Calculated properties

| compound | symmetry | system | functional | remark | result |
|---|---|---|---|---|---|
| Ni5PtZn2 | P-4m2, tetragonal | - | DFT (r2SCAN) | - | crystal density 10.94 g/cm3; formation energy with respect to competing phases 49 meV atom⁻¹; cohesive energy 4.16 eV atom⁻¹; DOS at the Fermi level 0.73 per eV per atom |
| HoCuO2 | R-3m, rhombohedral | - | DFT (r2SCAN) | 4f levels left out | computed band gap E_g 2.93 eV |
| Cu3VO4 | I-42m | - | r2SCAN+rVV10 | - | heat of formation -1.38 eV atom⁻¹ |
| antiperovskite Fe3InN | - | - | DFT (r2SCAN) | - | average volume per atom 11.7 Å^3/atom |
| CaCo2O4 | P2/m, monoclinic | (1 0 -1) facet, ISPIN = 1 | r2SCAN+rVV10 | may be polar | specific surface energy 1.83 J/m² |
| MnSn3O8 | P2/c, monoclinic | (2 1 0) facet | r2SCAN+rVV10 | - | specific surface energy 1.66 J/m² |
| BeGaAl2GeN5 | C2221, orthorhombic | (1 5 0) facet | DFT (r2SCAN) | - | specific surface energy 2.34 J/m² |
| Ni4Ga2Ge5 | R-3m, rhombohedral | (01-18) facet, ISPIN = 1 | DFT-PBEsol | - | specific surface energy 0.99 J/m² |